Computed values

Calculations on TiTaSi2 in Pmc2_1 with LDA yield a density of states within about 0.2 eV of the Fermi level of 0.534 states/eV per atom.

Calculations on TaRhNi in P63/mmc with PET-OMat-S (machine-learned potential) yield a volume of 14.1 Å³ per atom.

Calculations on SnSi2 in P3m1 (+1.2% biaxial strain in the (0001) plane) with GFN1-xTB (tight binding) yield an energy relative to the unstrained cell of 2.737 meV/atom and a mean in-plane stress, positive in tension of 1.416 GPa.

Calculations on C54 TiGe2 (-1% [001] uniaxial strain) with TASK yield a calculated band gap of 0.00 eV. Experimentally, unstrained TiGe2 (Fddd) has a band gap of 0 eV (metallic, no gap).

With rev-vdW-DF2, we obtain for WTaAl2 in Cmmm a density of states within about 0.2 eV of the Fermi level of 0.600 states/eV per atom and a mean Fermi velocity of 5.474 10⁵ m/s.

With optB88-vdW, we obtain for hcp Hf a density of states within about 0.2 eV of the Fermi level of 0.820 states/eV per atom and a mean Fermi velocity of 3.903 10⁵ m/s.

With PET-OMat-S (machine-learned potential), we obtain for C7Si in R3m a formation energy of 0.33 eV per atom.

Calculations on Tl2PbI3Cl in Cm with r²SCAN yield a highest zone-centre vibration of the computed cell of 147.3 cm⁻¹.

With optB88-vdW, we obtain for TiWAl in I4mm an elastic constant C44 of 85.27 GPa.

Calculations on Ba2Cu2CoO2S2 in I4/mmm (at p = 3 GPa) with GGA-PBEsol yield a lowest optical phonon at the zone centre (negative if imaginary) of 81.77 cm⁻¹.

Calculations on VCu3 in I4/mmm (at the lattice parameters of VNi3) with optPBE-vdW yield a density of states within about 0.2 eV of the Fermi level of 1.066 states/eV per atom, a mean Fermi velocity of 1.918 10⁵ m/s, a spin polarisation near the Fermi level of 37.26 % and a largest spin moment on one atom of 1.274 μB.

With PET-OMat-S (machine-learned potential), we obtain for PbGe5Si2 in P3m1 a shear modulus (Hill average) of 29.60 GPa, a Young's modulus (Hill average) of 74.89 GPa, an elastic constant C11 of 92.52 GPa, an elastic constant C12 of 28.93 GPa, an elastic constant C13 of 34.33 GPa and an elastic constant C33 of 98.64 GPa.